Simulation summary

GeSiO4 (P-421m), (100) surface, 4.3 Å film | MACE-MPA-0 (machine-learned potential) | E_surf: 0.88 J/m²
Cd2S2SeZn (Imm2, orthorhombic), (100) surface plane, 6.1 Å film | PET-OMat-S+D3(BJ) (machine-learned potential) | E_surf: 0.57 J/m²
NiSeTe (P3m1, trigonal), (11-20) surface plane, 5.6 Å film | DFT-PBE (remark: doubtful: it includes the strain energy of another functional's geometry) | E_surf: 0.57 J/m²
AuCuPtRu (Pmm2, orthorhombic), (110) surface plane, 9.0 Å film | DFT-PBE | E_surf: 1.38 J/m²
TaW6 (C2/m, monoclinic), (001) surface plane, 7.0 Å film | EAM (force field) | E_surf: 3.02 J/m²
C2MoTi (R-3m, rhombohedral), (11-20) surface plane, 4.5 Å film | DFT (LDA) (remark: doubtful: it includes the strain energy of another functional's geometry) | E_surf: 3.52 J/m²
O5Ta2 (Cmmm, orthorhombic), (010) surface plane, 13.1 Å film | DFT-PBEsol (remark: doubtful: it includes the strain energy of another functional's geometry) | E_surf: 0.78 J/m²
MoNbW (Fmm2, orthorhombic), (010) surface plane, 4.6 Å film | DFT-PBEsol (remark: doubtful: it includes the strain energy of another functional's geometry) | E_surf: 2.99 J/m²
L10 NiZn, (110) surface plane, 5.8 Å film | PET-OMat-S (machine-learned potential) | E_surf: 1.59 J/m²
InAlN2 (P3m1), (11-20) surface, 8.3 Å film | PBE+D4 (remark: doubtful: it includes the strain energy of another functional's geometry) | E_surf: 1.66 J/m²
wurtzite BeO (P63mc), (10-10) surface, 9.3 Å film | Tersoff (force field) | E_surf: 0.75 J/m²
Al2NiZnZr2 (C2/m, monoclinic), (010) surface plane, 7.6 Å film | PET-OMat-S (machine-learned potential) | E_surf: 1.71 J/m²
NiTi2 (Fm-3m, cubic), (111) surface plane, 13.3 Å film | PET-OMat-S (machine-learned potential) | E_surf: 1.26 J/m²
tetragonal O3SrTi, (100) surface plane, 5.6 Å film | DFT-PBE | E_surf: 0.79 J/m²
B27 SiTi, (100) surface plane, 9.7 Å film | PET-OMat-S (machine-learned potential) | E_surf: 2.27 J/m²
Ge2Si4W3 (Fmm2, orthorhombic), (010) surface plane, 20.8 Å film | rev-vdW-DF2 (remark: doubtful: it includes the strain energy of another functional's geometry) | E_surf: 2.18 J/m²
Ag, (001) surface plane, 12.2 Å film | vdW-DF | E_surf: 0.82 J/m² [experimental value: Ag (Fm-3m): mean surface energy = 1.14 J/m² (crystal-vapour)]
CSi2 (C2221, orthorhombic), (010) surface plane, 7.3 Å film | DFT-PBEsol (remark: doubtful: it includes the strain energy of another functional's geometry) | E_surf: 1.68 J/m²
CoGeNiSi (P21/m, monoclinic), (001) surface plane, 5.8 Å film | DFT-r2SCAN (remark: doubtful: it includes the strain energy of another functional's geometry) | E_surf: 1.82 J/m²
GeHfSi3Ti (C2, monoclinic), (100) surface plane, 4.3 Å film | MACE-MPA-0 (machine-learned potential) | E_surf: 1.35 J/m²
MoSi4W (P21/m, monoclinic), (010) surface plane, 6.8 Å film | DFT-PBE (remark: doubtful: it includes the strain energy of another functional's geometry) | E_surf: 2.31 J/m²
HfNTi (Pmn21, orthorhombic), (100) surface plane, 9.4 Å film | PET-OMat-S (machine-learned potential) | E_surf: 2.25 J/m²
Cu2IN (I-4m2, tetragonal), (100) surface plane, 3.5 Å film | DFT (LDA) | E_surf: 0.59 J/m²
β-Y2Si2O7 (C2/m), (110) surface, 10.8 Å film | DFT-PBE | E_surf: 0.91 J/m²
AlAs2In2Sb (Imm2, orthorhombic), (100) surface plane, 8.7 Å film | PBE+D3 (remark: doubtful: it includes the strain energy of another functional's geometry) | E_surf: 0.60 J/m²
AgAl3Cu4Pt2 (Cm, monoclinic), (010) surface plane, 6.3 Å film | MACE-MPA-0 (machine-learned potential) | E_surf: 1.11 J/m²
beta-Ag2Te, (001) surface plane, 11.6 Å film | DFT-PBE | E_surf: 0.31 J/m²
B4MgTi (P6/mmm, hexagonal), (11-20) surface plane, 4.5 Å film | PET-MAD-S 1.6 (machine-learned potential) | E_surf: 3.24 J/m²
chalcopyrite CdGeAs2 (I-42d), (110) surface, 4.3 Å film | PET-MAD-S 1.6 (machine-learned potential) | E_surf: 0.52 J/m²
Li2MgCd (Fm-3m), (110) surface, 9.5 Å film | DFT-PBE | E_surf: 0.64 J/m²
Ni2InBi (Pmn21), (100) surface, 6.1 Å film | SevenNet-l3i5 (machine-learned potential) | E_surf: 0.88 J/m²
Ge2BiSbTe5 (Cm), (010) surface, 9.1 Å film | PET-OMat-S (machine-learned potential) | E_surf: 0.14 J/m²